Calculated properties

clean Ru(0001) surface, surface Ru atom (bonded to 9 Ru, and to Cl and Al of the adsorbate; level with the adsorbate-free surface's top heavy atom; one of 2 alike) beside intact adsorbed AlCl3, adsorbate coverage of 0.99 per nm²
functional: r²SCAN ΔSCF on r²SCAN+rVV10 geometries
remark: its lab check passed, but had no case like this; at best metastable, as a reacted form is lower
Ru 3d5/2 core-level binding energy relative to E_F (calibrated against one experimental peak): 279.78 eV
E_B(Ru 3d5/2) − E_B(substrate Ru 3d5/2): -0.22 eV
Ru 3d5/2 CLS in the initial-state approximation, relative to the substrate peak: -0.17 eV
final-state component of the Ru 3d5/2 CLS (referenced to the substrate line): -0.05 eV